r2SCAN ΔSCF on r2SCAN+rVV10 geometries gives a surface Pd atom (bonded to H and 9 Pd; level with the adsorbate-free surface's top heavy atom; one of 5 alike) beside reacted SiH2Cl2 (split into Cl2Si (on Pd) and 2 × H (on Pd)) on bare (111)-oriented palladium surface (at a coverage of 0.95/nm²) (remark: its lab check passed, but had no case like this; other products may be lower) a Pd 3d5/2 core-level binding energy (CLBE, Fermi-level reference, aligned to one measured peak) of 335.08 eV, a Pd 3d5/2 CLS relative to the substrate component of 0.00 eV, an initial-state component of the Pd 3d5/2 binding energy shift with respect to the substrate line of -0.28 eV and a final-state contribution to the Pd 3d5/2 core-level shift relative to the substrate peak of 0.28 eV.